Computed values

Crystal, Symmetry, Theory, Gap slope with pressure [meV/GPa], Calculated gap slope with log volume [eV], Calculated least direct gap slope with log volume [eV], Hydrostatic bulk modulus [GPa]
tetragonal SrZnSbF, P4/nmm, DFT-r2SCAN, 7.3, -0.37, -0.37, 50.4